formula; symmetry; system; functional; transition-state magnesium magnetic moment [Bohr magnetons]; transition-state relaxation volume [Å³]; shortest Mg–Ti separation in the transition-state geometry [angstrom]; shortest Mg–Al separation in the transition-state geometry [angstrom]
Ti2AlN; P63/mmc; Mg migration by the vacancy mechanism, on Al's site, paired with a vacancy of Al; r²SCAN; 0; 7.5; 2.86; 2.96